Calculated properties

1. Hf2O10TiZr2 in R-3m, no. 166: SevenNet-l3i5 (machine-learned potential) (remark: without LO-TO splitting) highest-frequency Γ mode without LO–TO splitting 642 cm-1
2. Mg3NiO4 in Pm-3m, no. 221: GGA-PBEsol net magnetic moment μ 0.0 Bohr magnetons per atom
3. Y2ScAlN4 in R-3m: DFT-LDA elastic stiffness coefficient c44 127.9 GPa
4. AlRu8Ti3 in R3m, no. 160: SevenNet-0 (machine-learned potential) ΔHf -0.1 eV per atom
5. CGePbSe in R3m, no. 160, at 2 GPa: GGA-PBE (remark: doubtful: the gap is so narrow that the bands may be inverted) hole effective mass mh* harmonically averaged over directions 0.418 m_e
6. AlBi2Cl2Nb in P2/m, no. 10: PBE+D3(BJ) volume per atom 25 Å³ per atom
7. CaGe2SiS5 in Cm: GGA-PBE volume per atom 22 Å³ per atom
8. Ba2H6Pt in Cmce, no. 64: PET-MAD-S 1.6 (machine-learned potential) ΔHf -0.6 eV per atom